{"formula": "tetragonal Al3Fe2Mn", "sg": "P4/mmm", "case": "at a pressure of 4 GPa", "xc": "PBEsol+SOC", "net spin moment [μB/atom]": 0.5}
{"formula": "Sr3Mg2CoO6", "sg": "C2", "xc": "BLYP+U+SOC", "net spin moment [μB/atom]": 0.2}
{"formula": "tetragonal Au2Ti", "sg": "I4/mmm", "case": "+0.8% [100] uniaxial strain", "xc": "r2SCAN meta-GGA", "net spin moment [μB/atom]": 0.2}
{"formula": "tetragonal Mg2Mn2SeTe3", "sg": "P-4m2", "xc": "HSE06 hybrid DFT", "remark": "not the ground state", "net spin moment [μB/atom]": 1.2}
{"formula": "Ga2FeAsS3", "sg": "Cm", "case": "on the lattice of Ga2AlAsS3", "xc": "AM05", "net spin moment [μB/atom]": 0.6}
{"formula": "triclinic F4MoN2", "sg": "P-1", "case": "at a pressure of 4 GPa", "xc": "N12-SX", "net spin moment [μB/atom]": 0.3}
{"formula": "Ru4CoNi5", "sg": "P2/m", "xc": "r2SCAN meta-GGA", "net spin moment [μB/atom]": 0.6}
{"formula": "AlB2-type MnB2", "sg": "P6/mmm", "case": "+2.25% shear strain between [0001] and [11-20]", "observed": "unstrained MnB2 (AlB2 type, P6/mmm): saturation moment per atom = 0.0833 μB (bulk magnetic measurements)", "xc": "optB88-vdW", "net spin moment [μB/atom]": 0.0}
{"formula": "Co2Ni4Pt3", "sg": "C2/m", "xc": "SOGGA11", "net spin moment [μB/atom]": 0.8}
{"formula": "RbNa2Ce3S6", "sg": "C2/m", "xc": "HSE06 hybrid DFT", "net spin moment [μB/atom]": 0.2}
{"formula": "orthorhombic Br4O4Sc3V", "sg": "Fmm2", "case": "at a pressure of 6 GPa", "xc": "DD-RSH-CAM", "net spin moment [μB/atom]": 0.2}
{"formula": "tetragonal Au4Mn", "sg": "I4/m", "observed": "saturation moment per atom = 0.83 μB (Ni4Mo type, extrapolated to 0 K)", "xc": "DFT (PBEsol)", "net spin moment [μB/atom]": 0.8}